Formula, Space group, Functional, Remark, Bulk modulus divided by modulus of rigidity, Longitudinal sound velocity v_L [km/s], Shear sound velocity [km/s], Mean sound velocity v_m [km/s], θ_Debye [K], Minimum lattice thermal conductivity [W/mK]
Ni2GaSi3, C2221, DFT (r2SCAN), "metallic, and in good metals electrons carry most of the heat", 1.63, 7.19, 4.17, 4.63, 586, 1.6
Sc2SbO2, I4/mmm, DFT (r2SCAN), "metallic, and in good metals electrons carry most of the heat", 2.59, 5.33, 2.69, 3.02, 353, 0.92